Calculated properties

Ga5InTe6 (Cm); HSE06; calculated Eg: 1.31 eV
Al3BNP3 (Amm2); PBEsol; average volume per atom: 15.4 A^3/atom
TiAlN2 (P3m1), (11-20) surface, 4.7 Å film; r2SCAN (remark: doubtful: it includes the strain energy of another functional's geometry); surface energy σ: 1.83 J m⁻²
VTiP2Te6 (C2); rVV10; a-axis lattice constant: 7.270 Å; lattice parameter b: 11.56 Å; unit-cell edge length c: 7.403 Å; conventional-cell β: 110.8 degrees
AlScN2 (P4/mmm); HSE06; calculated Eg: 1.86 eV
alpha-AlLiO2 (R-3m), (11-20) slab, 8.5 Å thick; HSE06@PBE; conduction band minimum below the vacuum level: 2.04 eV
Hf3CN2 (C2/m), (100) slab, 9.7 Å thick; r2SCAN; electronic DOS in a window of about ±0.2 eV centered on the Fermi energy: 0.413 states/eV per atom
Al2GaPAs2 (Cm); PBEsol; modulus of rigidity (Hill average): 42.93 GPa; isotropic Young's modulus in the Voigt–Reuss–Hill (VRH) scheme: 108.4 GPa; Poisson's ratio (Hill): 0.263; empirically estimated Vickers hardness: 6.483 GPa
Al4CuRu (R-3m), In substituting for Al (10-fold site), site fraction 1/16; PBE (remark: doubtful: it includes the strain energy of another functional's geometry); substitution energy: 1.03 eV
Ga5P2As3 (Imm2), (100) slab, 5.9 Å thick; PET-OMAD-S+D3(BJ) (machine-learned potential); surface energy σ: 1.04 J m⁻²
β-Si3N4, (0001) slab, 4.4 Å thick; LDA (remark: doubtful: it includes the strain energy of another functional's geometry); surface energy σ: 3.24 J m⁻²; vs experiment: Si3N4 (phase not stated): mean surface energy 1.8 J/m² (powder, clean, not oxidised)
B1 CdO, N substituting for O, site fraction 1/16; SevenNet-l3i5 (machine-learned potential); substitution energy: 4.01 eV